DFT results

interstitial C near the interface of SiO2 on the polar faces of 4H-SiC, 2.4 Å into the 4H-SiC from interface 2, the C face, (000-1), of 4H-SiC against SiO2, bonded to 2 C at charge +2, bonded to 2 C + 2 Si at charge -2 by hybrid DFT (HSE06) (remark: one site in one model; one charge is only metastable; this method missed its lab check) → optical charge-transition level from charge -1 to -2, relative to the 4H-SiC VBM 3.92 eV, ionic relaxation energy in charge state -2 after a vertical transition from charge state -1 0.65 eV, optical charge-transition level from charge -2 to -1, relative to the 4H-SiC VBM 2.63 eV, ionic relaxation energy in charge state -1 after a vertical transition from charge state -2 0.64 eV, ΔQ = (Σ mi ΔR_i²)^½ between charge states -1 and -2 1.3 amu^½ Å